First-principles data

Compound, Space group, System, Method, Remark, Result
monoclinic Mg4ZnO5, C2/m, -, DFT (PBEsol), -, harmonic average of the effective mass of holes over crystal directions 1.206 m_e
tetragonal Bi4O4Br3Cl, I4mm, -, PBE+D3(BJ), -, harmonic average of the effective mass of holes over crystal directions 1.107 m_e; Hill shear modulus 26.65 GPa; VRH-averaged elastic modulus E 66.04 GPa; largest normal-mode wavenumber at the simulation cell's Brillouin-zone center 477.1 cm⁻¹; alloy formation enthalpy from the P4/nmm parent compounds BiOBr and BiOCl 2.951 meV atom⁻¹; VRH Poisson's ratio 0.239
monoclinic In4Ga6ScAlN12, Cm, -, DFT (PBE), doubtful, harmonic average of the effective mass of holes over crystal directions 0.324 m_e
AgAlSeS, I212121, -, WC, doubtful, harmonic average of the effective mass of holes over crystal directions 0.514 m_e
monoclinic Ge2Sn3SiN8, C2, -, DFT (PBEsol), -, harmonic average of the effective mass of holes over crystal directions 1.424 m_e
BiTeI, P63mc, -, PBE+D3(BJ), -, harmonic average of the effective mass of holes over crystal directions 0.648 m_e
hexagonal BaSrH3NSe6, P-62c, -, DFT (r2SCAN), doubtful: the gap is so narrow that the bands may be inverted, harmonic average of the effective mass of holes over crystal directions 0.978 m_e
rhombohedral InAl2GaO6, R3, -, PBE+D3(BJ), doubtful, harmonic average of the effective mass of holes over crystal directions 1.705 m_e
orthorhombic Mg3Se2S, Cmc2_1, -, DFT (r2SCAN), -, harmonic average of the effective mass of holes over crystal directions 0.685 m_e
trigonal In2SeS, P-3m1, -, DFT (LDA), -, harmonic average of the effective mass of holes over crystal directions 0.123 m_e
orthorhombic Cs3BrI2, Cmmm, -, PBE+D3(BJ), -, harmonic average of the effective mass of holes over crystal directions 0.904 m_e
monoclinic HfZrSe4, C2/m, "two-dimensional crystal, 1 layer", GLLB-SC, -, harmonic average of the effective mass of holes over crystal directions 0.213 m_e
rhombohedral Rb2SBr3I3, R3m, -, DFT (r2SCAN), -, harmonic average of the effective mass of holes over crystal directions 0.900 m_e
triclinic HfTiZr2O8, P-1, -, DFT (LDA), -, harmonic average of the effective mass of holes over crystal directions 2.155 m_e
Ga4AlP3Sb2, Cm, -, DFT (LDA), -, harmonic average of the effective mass of holes over crystal directions 0.156 m_e
rhombohedral GeSb2Se2Te2, R3m, -, rev-vdW-DF2, -, harmonic average of the effective mass of holes over crystal directions 0.294 m_e
monoclinic In2GeSiO7, Cm, -, DFT (PBEsol), doubtful, harmonic average of the effective mass of holes over crystal directions 2.224 m_e
monoclinic Pb6S5Se, C2/m, -, LAK, doubtful, harmonic average of the effective mass of holes over crystal directions 0.184 m_e
rhombohedral Mg2CdZnO4, R-3m, -, DFT (PBE), doubtful, harmonic average of the effective mass of holes over crystal directions 1.089 m_e
La4HfTi3O14, R-3m, -, DFT (PBE), -, harmonic average of the effective mass of holes over crystal directions 0.675 m_e
orthorhombic Cu2BiSbS4, Pmn2_1, -, DFT (r2SCAN), -, harmonic average of the effective mass of holes over crystal directions 5.110 m_e; alloy formation enthalpy from the Pnma parent compounds CuBiS2 and CuSbS2 1.405 meV atom⁻¹
monoclinic MoO2Br2 (molybdenum dibromide dioxide), Cc, -, rev-vdW-DF2, doubtful, harmonic average of the effective mass of holes over crystal directions 1.404 m_e
BaSr2TiSn2O9, P-3m1, -, DFT (PBE), doubtful, harmonic average of the effective mass of holes over crystal directions 1.099 m_e
orthorhombic Sn2SiGeO8, Immm, -, DFT (PBEsol), -, harmonic average of the effective mass of holes over crystal directions 1.355 m_e; Hill shear modulus 114.1 GPa; VRH-averaged elastic modulus E 292.8 GPa; largest normal-mode wavenumber at the simulation cell's Brillouin-zone center 800.8 cm⁻¹; alloy formation enthalpy from the Cmmm parent compounds SnGeO4 and SnSiO4 2.833 meV atom⁻¹
trigonal Si2Sb3AsO14, P3, -, DFT (PBEsol), doubtful, harmonic average of the effective mass of holes over crystal directions 3.509 m_e
tetragonal InGaAl2Sb4, I-42m, -, DFT (PBE), -, harmonic average of the effective mass of holes over crystal directions 0.073 m_e; Hill shear modulus 26.65 GPa; VRH-averaged elastic modulus E 67.02 GPa; largest normal-mode wavenumber at the simulation cell's Brillouin-zone center 307.6 cm⁻¹; alloy formation enthalpy from the P-4m2 parent compounds InAlSb2 and GaAlSb2 -0.546 meV atom⁻¹; VRH Poisson's ratio 0.257
monoclinic SnGeSi18, Cm, -, SCAN, -, harmonic average of the effective mass of holes over crystal directions 0.242 m_e
triclinic YInAl6O12, P1, -, DFT (r2SCAN), doubtful, harmonic average of the effective mass of holes over crystal directions 3.361 m_e
trigonal Al6P5N, P31m, -, DFT (PBE), -, harmonic average of the effective mass of holes over crystal directions 0.431 m_e
CaAl2Ga2O7, P-1, -, DFT (PBE), doubtful, harmonic average of the effective mass of holes over crystal directions 1.770 m_e
hexagonal MoSeTe, P6_3mc, -, DFT (LDA), -, harmonic average of the effective mass of holes over crystal directions 0.968 m_e; Hill shear modulus 36.23 GPa; VRH-averaged elastic modulus E 87.58 GPa; elastic tensor component C11 163.3 GPa; elastic tensor component C12 40.10 GPa
monoclinic Na3MnCAsO7, P2_1/m, -, DFT (PBE), doubtful, harmonic average of the effective mass of holes over crystal directions 1.949 m_e